First-principles data

Task: estimate the HSE06-D3(BJ)//r2SCAN+rVV10 with a CCSD(T) cluster correction result for the etch step (*Si)(*SiH)2SiH + H2(g) → (*Si)(*SiH)SiH2 + *SiH2 (H2 breaking the Si-Si chain bond) on (110) surface of silicon with every outermost atom terminated by a single hydrogen atom (supercell cross-section 1.25 nm²) (remark: not checked against measurements).
Answer: adsorption energy E_ads before reaction (negative = exothermic) -0.04 eV and energy of reaction (infinitely separated reactants to product) 0.75 eV